Calculated properties

With a mean-field microkinetic model on RPBE//rev-vdW-DF2 (worse than guessing on published processes), we obtain for a thermal ALD process for Mo2N with a MoO2Br2 dose, then a N2H4 dose, on Mo/N-terminated β-Mo2N(001) (doses: 10 Pa for 2 s then 100 Pa for 10 s, with 5 s purges) (remark: this model missed its lab check; the model lacks some of a nitride's states, so a lack of growth may be false; saturation is unsure, as dense layers rebuild the surface; no growth of Mo2N; that may be false, as this functional puts deposition too far uphill) a net Mo deposition per ALD cycle at 400 °C of -0.021 atoms/nm² and a net N deposition per ALD cycle at 400 °C of -0.011 atoms/nm².